sapphire (Al₂O₃), substitutional C on the Al site paired with an O-site vacancy (C_Al–V_O), net spin 1 μB at charge +2 and 0 μB at charge +1 | HISS (remark: one charge is never the lowest (negative U); a lower electronic state was found; one vibration describes it poorly; such barriers missed their lab check, and real ones can be far lower) | Marcus barrier for electron capture in charge state +2 0.67 eV | classical activation energy for hole capture at charge +1, from the CC diagram 0.12 eV | Eb (Marcus), hole capture, q = +1 0.01 eV